r²SCAN run on CrB-type GaSc (100), 15.8 Å thick film finished: mean nearest-neighbour distance = 2.669 Å, geometric slab thickness excluding atomic radii = 13.85 Å, shortest nearest-neighbor distance = 2.530 Å
MS-PBEl run on AlZnTi₃ (110) in Cmcm, No. 63, 7.6 Å thick film finished: electron work function = 3.51 eV
PET-MAD-S 1.6 (machine-learned potential) run on SnIrSc in P6̄2m, No. 189 finished: elastic stiffness c44 = 81.15 GPa, ν (Hill average) = 0.300, polycrystalline longitudinal sound velocity = 4.396 km s⁻¹, transverse sound velocity v_t of the polycrystalline aggregate = 2.350 km s⁻¹, θ_D from the mean sound velocity = 294.5 K
r²SCAN run on lithium azide (LiN₃) in R3̄m, No. 166, (112̄0) face, 8.1 Å thick film finished: EA = 2.19 eV
HSE12s run on GaAg₂ in P6̄2m, No. 189 finished: electronic density of states near the Fermi level (within about 0.4 eV) = 0.286 states/eV per atom
SevenNet-l3i5 (machine-learned potential) run on SnGe₆ in P1̄, No. 2, Si_{Sn} center, 1 in every 4 substituted finished: energy of substitution = -0.01 eV
r²SCAN run on SrNiCuSi in P-6m2 finished: electronic density of states near the Fermi level (within about 0.4 eV) = 0.463 states/eV per atom
SG4 run on ordered Mg₀.₅Zn₀.₅Ga₃ in P4/mmm, No. 123, Sn_{Ga} center (next to 8 Ga, 2 Mg and 2 Zn), 1 in every 24 substituted (remark: doubtful: it includes the strain energy of another functional's geometry) finished: energy of substitution = 0.19 eV
HISS run on Ba2Mg6Sn3 in P-62m, (10-10) surface, 7.6 Å film finished: electronic density of states near the Fermi level (within about 0.2 eV) = 0.283 states/eV per atom
r2SCAN+D3(BJ) run on Sn4PtS5Se5 in Cm, sheet, 1 layer (remark: doubtful) finished: conduction-band effective mass = 0.46 m_e
HSE run on potassium bismuth sulfide (KBiS₂) in P3̄m1, No. 164, (101̄0) face, 10.5 Å thick film finished: ionization potential (IP) = 5.37 eV
GGA-PBEsol run on CoRh₂ScC in P4/mmm, No. 123 finished: electronic density of states near the Fermi level (within about 0.4 eV) = 0.403 states/eV per atom